| Crystal | Symmetry | Case | Method | Remark | Result |
|---|---|---|---|---|---|
| a-In–Ga–Zn–O with cation ratio In:Ga:Zn = 2:1:3 | - | Zn atom (neighbours O at 1.89, 1.99, 2.02 and 2.04 Å; nearest metal In at 3.03 Å; 5.02 Å from the defect) at an O vacancy holding one H (charge 0; as H on metal; the missing O was bonded to 2 In and 2 Zn; nearest metals Zn at 1.9 Å, In at 2.0 Å, Zn at 2.0 Å, In at 2.5 Å and In at 3.5 Å) | r²SCAN | not checked against measurements; a learned potential made the glass; it may ionize in a larger cell; the isotropic part lacks core polarization; this form is never the stable one in HSE06 | ⁶⁷Zn isotropic hf coupling 29.1 MHz; ⁶⁷Zn HFC tensor principal value of least magnitude 28.1 MHz; ⁶⁷Zn hyperfine tensor eigenvalue of second-largest magnitude 28.2 MHz; ⁶⁷Zn hyperfine principal value (largest in magnitude) 30.8 MHz |
| Ir(111)-(2×2) with 0.25 ML of O in fcc sites | - | O atom (in C2H5O; bonded to C, and to Ir of the surface) of reacted Si(OEt)4 (split into C6H15O3Si (on Ir and O) and C2H5O (on Ir)), surface concentration Γ = 0.98 nm⁻² | PBEsol ΔSCF on r2SCAN+rVV10 geometries | not checked against measurements; other products may be lower | core-level O 1s binding-energy shift (relative to O bonded to C and Si in gaseous Si(OEt)4, after adding the adsorbate-free surface's work function) -2.08 eV |
| N-doped Ru(0001) (one substitutional dopant, site 2.1 Å below the surface) | - | N shifts off the site during geometry optimization | BEEF-vdW on rescaled rev-vdW-DF2 geometries | the same calculation in rev-vdW-DF2 missed its lab check on pure metals | substitution energy E_sub with NH₃ gas minus 3/2 H₂ as the N reservoir and solid Ru as the Ru reservoir 3.68 eV; segregation energy E_seg with respect to the same type of site at a depth of 4.2 Å (negative if this site is favoured) -0.52 eV |
| the reaction Rh(CH2CHCH2)3(g) + 18 HCOOH(g) → Rh(s) + 27 CO(g) + 33/2 H2(g) + 9 H2O(g) | - | - | optB88-vdW//rev-vdW-DF2 | this method missed its lab check, putting depositions too far uphill | ZPE-uncorrected reaction energy (electronic energies only) 26.39 eV; Gibbs reaction energy at 200 °C, all gases at 1 bar each -0.88 eV; Gibbs reaction energy at 300 °C, all gases at 1 bar each -5.56 eV; Gibbs reaction energy at 400 °C, all gases at 1 bar each -10.25 eV |
| methanol molecule adsorbed on the clean (110) surface of RuO₂ | - | 0.85 intact molecules per nm² | RPBE | the slab's magnetism is unchecked | shortest O(adsorbate)-Ru(surface) bond length 2.23 angstrom |
| gas-phase dissociative ionization e⁻ + B(NHMe)3 → B(NHMe)2 + NHMe⁺ (rearranged) + 2 e⁻ | - | - | B2GP-PLYP-D3(BJ)//ωB97X-D3(BJ) | not checked against measurements | thermodynamic threshold energy at 0 K 10.96 eV |
| α-cristobalite SiO2(101) with 4.9 single silanols per nm² | - | reaction O-H* + NbF5 → O-NbF4* + HF (first ligand exchange), 1.63 nm² cell | transition-state theory on rev-vdW-DF2//r2SCAN+rVV10 | r2SCAN+rVV10 missed its lab check on barriers; the products lie above the transition state | log10 of the rate constant (s⁻¹) for reaction from the adsorbed state at 400 °C 7.4 |
| a free-standing (101) film of 8 cation layers cut from polar orthorhombic (Pca21) HfO2 | - | polar axis c, with 3 × (O replaced by NH) on each face per 36 Å² cell | r2SCAN+rVV10 | not checked against measurements; it may have no barrier to the lower form; only metastable | mean metal–NH distance for NH bonded to 3 metal atoms at the positive polar face 2.21 angstrom; average Bader charge of NH coordinated to 3 cations on the positively polarized surface -1.19 e; mean metal–NH₂ distance for NH₂ bonded to 2 metal atoms at the positive polar face 2.32 angstrom; average Bader charge of NH₂ coordinated to 2 cations on the positively polarized surface -0.66 e; mean cation–O bond length for 2-coordinate O on the positively polarized surface 1.99 angstrom; average Bader charge of 2-fold coordinated O on the positive polar surface -1.26 e |
| CsCl-type YMg | - | geometry optimized at the r²SCAN level | HSE06 + Boltzmann transport with a constant mean free path | the same calculation in r2SCAN missed its lab check; the mean Hall coefficient's sign depends on the scattering that is assumed | ordinary R_H (295 K, B → 0) 1.49 ×10⁻¹⁰ m³/C |
| Cr(CO)₆ on clean Ge(100)-p(2×2) with buckled dimers | - | 0.78 intact molecules per nm² | rev-vdW-DF2//r2SCAN+rVV10 | the same calculation in r2SCAN+rVV10 missed its lab check | ΔE_ads (negative means binding) -0.38 eV |
| amorphous Si₃N₄ film surface with NH₂ and NH site densities of 4.3 and 4.3 nm⁻², respectively | - | TiI4 adsorbed, supercell area of 1.16 nm² | r2SCAN+rVV10 | one patch of a glass that a learned potential made; the slab has a lower form | d(Ti_ads–N_surf), shortest 2.09 angstrom; maximum relative elongation of the molecule's Ti–I bonds on adsorption 7 %; total Bader charge of the adsorbed molecule -0.13 e |
| gaseous Zr(GeH3)Cl3 | - | name: trichloro(germyl)zirconium | ωB97M-V//ωB97X-D3(BJ) | - | Ge 4p contribution to the orbital from which the electron is removed in vertical ionisation 51 %; Zr 4d contribution to the orbital from which the electron is removed in vertical ionisation 24 %; H 1s contribution to the orbital from which the electron is removed in vertical ionisation 11 %; Zr 5s contribution to the orbital from which the electron is removed in vertical ionisation 6 %; portion of the vertically ionised orbital falling outside the shells occupied in the free atoms 6 %; root-mean-square (RMS) radius of the orbital from which the electron is removed in vertical ionization 1.7 angstrom |
| GaAs | No. 216 | Cr substituting for Ga at the As core of a 90° Shockley partial, Burgers vector 1/6⟨112⟩, line along ⟨110⟩, glide plane (111), core structure: glide set, with the double-period reconstruction, one defect per 16.0 Å of line | HSE06 on r2SCAN geometries | the same calculation in r2SCAN missed its lab check in Si; includes the potential of a charged line, which depends on the cell | binding energy to the dislocation (positive = attractive) at a Fermi level 0.25 eV above the VBM 0.94 eV; binding energy to the dislocation (positive = attractive) at a Fermi level 1.11 eV above the VBM 1.45 eV |
| Si | - | F_Si defect | DD-RSH-CAM | - | zero-phonon line (ZPL) for electron capture at q = +1 0.60 eV; relaxation energy E_rel (electron capture, initial charge +1) 0.11 eV; average phonon energy ⟨ħω⟩ for electron trapping at a defect of charge +1 39 meV; HR factor S, lower limit (e⁻ capture, charge state +1) 2.8; classical nonradiative multiphonon (NMP) barrier for electron capture in charge state +1 0.56 eV; emission peak energy for radiative electron capture in charge state +1 0.49 eV |
| a-In–Ga–Zn–O with cation ratio In:Ga:Zn = 2:2:1 | - | O atom (bonded to 1 In, 1 Ga and 1 Zn; 1.74 Å from the defect) at interstitial H (charge -1; as a hydroxyl; nearest metals Zn at 2.5 Å, Ga at 2.5 Å, In at 2.8 Å, Zn at 2.8 Å and In at 3.0 Å) | HSE06 on r2SCAN geometries | such values missed their lab check; a learned potential made the glass; metals trap two of the electrons, and in HSE06 such forms are almost never as stable as charge +1 | C_Q(¹⁷O) -3.25 MHz |
| W | No. 229 | impurity-diffusion jump of one chromium atom into a neighboring tungsten vacancy, 2.74 Å hop along (0.5, 0.5, 0.5) in fractional coordinates | PBEsol + a wind-force scattering model | the same calculation in r2SCAN missed its lab check; the functionals differ widely; its sign is often wrong in transition metals | electromigration wind-force coefficient K, Z*_wind × ρ, with j parallel to the jump vector (negative = force in the direction of electron flow) -127 μΩ cm |
| gas-phase ion-pair formation e⁻ + AlH3(NMe3) → AlH3⁻ + NMe3⁺ + e⁻ | - | - | r2SCAN-D4//ωB97X-D3(BJ) | not checked against measurements | thermodynamic threshold energy at 0 K 8.30 eV |
| Br-loss channel forming Mo(CO)₃⁻ in DEA to gaseous MoBr(CO)₃ | - | - | PBE0-D3(BJ)//ωB97X-D3(BJ) | not checked against measurements | thermodynamic threshold energy at 0 K 1.77 eV |
| Si substituting for Sc at the Σ3 (112)[11̄0] symmetric tilt grain boundary in L1_2 Al₃Sc | - | Sc-site substitution, d = 0.3 Å from the GB plane, GB area per solute 1.64 nm² | r²SCAN | not checked against measurements; the solute relaxes over 1 Å off that site | segregation energy E_seg (zero: solute substituting in bulk Al₃Sc, negative: bound) -1.85 eV |
| amorphous InGaO_x (In/Ga = 1/5) | - | O atom (bonded to 3 Ga; 3.49 Å from the defect) at interstitial H (charge -1; as H on metal; nearest metals Ga at 1.6 Å, In at 2.5 Å, Ga at 3.0 Å, Ga at 3.2 Å and Ga at 3.5 Å) | LAK on r2SCAN geometries | such values missed their lab check; a learned potential made the glass; usually not the lowest form at this charge | C_Q(¹⁷O) 5.54 MHz |
| tetragonal WB | - | geometry optimized at the r²SCAN level | r2SCAN + Boltzmann transport with a constant mean free path | not checked against measurements | transverse ordinary magnetoresistance Δρ/ρ_0 (three-axis mean, B × mean free path = 100 T·nm) 1.2 %; transverse ordinary magnetoresistance Δρ/ρ_0 (three-axis mean, B × mean free path = 1000 T·nm) 36 %; longitudinal orbital magnetoresistance Δρ/ρ at Bℓ = 100 T nm, averaged over three axes 0.62 %; longitudinal orbital magnetoresistance Δρ/ρ at Bℓ = 1000 T nm, averaged over three axes 19 % |
| isolated C⁰–Sr⁰ atom pair | - | unrestricted formalism, lowest electronic state obtained | scalar-relativistic r2SCAN | - | 2M_S at R = 1 Å 0.00; 2M_S at R = 1.1 Å 0.00; 2M_S at R = 1.2 Å 0.00; 2M_S at R = 1.3 Å 0.00; 2M_S at R = 1.4 Å 0.00; 2M_S at R = 1.5 Å 0.00 |
| Ni3Si | Pm-3m | 0.2 at.% excess Si | r2SCAN + dilute-defect thermodynamics | this method missed its lab check on diffusion in compounds; uses lower magnetic states in which it wasn't relaxed | Q_eff (300 °C, Si interstitial, formation + migration) 3.74 eV |
| the product complex of the gas-phase protolysis CuCl + HI → CuI + HCl | - | singlet | ωB97X-D3(BJ) | - | relative entropy at 298 K and 1 bar (vs. separated reactants) -115.1 J/(mol K); net Hirshfeld charge on the first reactant moiety 0.24 e |
| clean Cu(111) surface | - | reaction HfCp2Cl2 → C10H9Cl2Hf* + H* (by C-H scission; HfCp2Cl2 = dichlorobis(cyclopentadienyl)hafnium), supercell area 0.88 nm², p_gas = 10 Pa | transition-state theory on optB88-vdW//r2SCAN+rVV10 | r2SCAN+rVV10 missed its lab check on sticking probabilities | Arrhenius parameter E_a for the rate constant from the adsorbed state at 250 °C 1.44 eV; log10 of the rate constant from the adsorbed state in s⁻¹ at 250 °C -1.8; log10 of the back-reaction rate constant in s⁻¹ at 250 °C 5.5; log10 γ (γ = reaction probability per collision) at 250 °C -10.9 |
| C ingress at the Si-terminated (111) face of TiSi₂ (C54) | - | axes a < b < c, 1.5 C atoms/nm², from its most stable site up to 2.15 Å deep to that 2.15 to 4.3 Å deep | rev-vdW-DF2 | not checked against measurements; the clean surface is partly reconstructed; a host atom moved far off its site | overall classical barrier height (ZPE excluded) 0.99 eV; ΔZPE‡ -0.02 eV; ν_0(300 °C) 6.7e+12 s⁻¹ |
| wurtzite AlN with C on 2.08% of the anion sites and O on 2.08% of the anion sites | - | stress-free, Al48CN46O cell | r2SCAN+rVV10 | - | longitudinal sound velocity v_33^D 10.82 km s⁻¹ |
| amorphous In-Ga-Zn oxide (In:Ga:Zn = 3:1:2) | - | Ga atom (bonded to 4 O at 1.81 to 1.88 Å) (the lower in coupling of 2 such), defect-free, quenched sample 7 | r2SCAN with semicore states | such values missed their lab check; a learned potential made the glass | NQCC C_Q for Ga-71 12.8 MHz |
| the reactant complex of the gas-phase reaction Si(CH3)3(OCH3) + Si(OH)(NH2)3 → Si(CH3)3(OSi(NH2)3) + CH3OH | - | singlet; second reactant: a molecular model of a silanol on nitride; surface modeled: silicon nitride | PBE0-D3(BJ)//ωB97X-D3(BJ) | not checked against measurements | enthalpy change from the free reactants at 298 K -31.0 kJ mol⁻¹ |
| thermal Al₃Ta ALD on Al-terminated Al₃Ta(110) with Ta(N(CH₃)₂)5 as the tantalum precursor and Al(CH₃)₃ as the subsequent co-reactant | - | doses: 10 Pa for 2 s then 100 Pa for 10 s, with 5 s purges | a mean-field microkinetic model on RPBE//rev-vdW-DF2 (worse than guessing on published processes) | this model missed its lab check; the model has no sink for the precursor's carbon, so any that stays limits growth; saturation is unsure, as dense layers rebuild the surface; the cycles deposit an excess of the co-reactant's metal; the co-reactant alone keeps depositing its own metal | net Al gain per ALD cycle at a substrate temperature of 400 °C 10 atoms/nm²; net Ta gain per ALD cycle at a substrate temperature of 400 °C 0.00 atoms/nm² |
| the reaction SiHCl2* → SiHCl* + Cl* on Co/Si-terminated CoSi2(110) | - | - | rev-vdW-DF2 | this method missed its lab check | intrinsic activation energy of the surface step, from the adsorbed reactant 0.28 eV |
| gas-phase reaction Si(OMe)3(OSiH3) → Si(OMe)2(OSiH3) + OMe | - | - | a collision-limit estimate on r2SCAN-D4//PBE0-D3(BJ) | not checked against measurements | maximum possible log10 k∞ at 200 °C, k∞ in s⁻¹ -33.5; maximum possible log10 k∞ at 300 °C, k∞ in s⁻¹ -24.2; maximum possible log10 k∞ at 400 °C, k∞ in s⁻¹ -17.7 |